Computed values

SG4 gives Cd2HgZn2Te5 (space group R3m) (R3m order with 30% unlike pairs) (remark: doubtful: it includes the strain energy of another functional's geometry) an energy relative to the R3m order with 20% unlike pairs of -0.370 meV/atom.

rev-vdW-DF2 predicts that Ge3Bi2S6 (space group R3m) (under 0.5 GPa) has a volume of 23 Å³ per atom.

r²SCAN+D3(BJ)-ATM gives VSiC2 (space group P3m1) (+0.5% [11-20] uniaxial strain) a density of states within about 0.4 eV of the Fermi level of 0.357 states/eV per atom.

PBEsol+DMFT predicts that Mg2Sc2Ti intermetallic (space group I4/mmm) ([001]–[110] shear strain: +2.25%) has a largest lasting moment of a d shell in the paramagnet of 0.255 μB, a largest instantaneous moment of a d shell of 1.707 μB and a mass enhancement of the quasiparticles of 1.106.

HSE06 gives Cs2NiBi2 (space group Cmcm) (on the lattice of Cs2PdBi2) a mean distance to the nearest neighbour of 3.054 Å and a mean distance from the Ni site to its 4 nearest neighbours of 2.645 Å.

r2SCAN predicts that TaNb2Si2 (tantalum niobium silicide) (space group P4/mbm) (+1.6% equibiaxial strain in (110)) has a density of states within about 0.2 eV of the Fermi level of 0.562 states/eV per atom, an energy relative to the unstrained cell of 9.316 meV/atom and a mean in-plane stress, positive in tension of 6.028 GPa.

HSE06 predicts that CaCuSbTe3 (space group P2_1/m) has a calculated smallest direct gap of 1.188 eV.

HSE06 predicts that SrGaSiH (space group P3m1) (+2.4% biaxial strain in the (10-10) plane, other dimensions held) (remark: without LO-TO splitting) has a highest zone-center phonon frequency of 1120 cm⁻¹.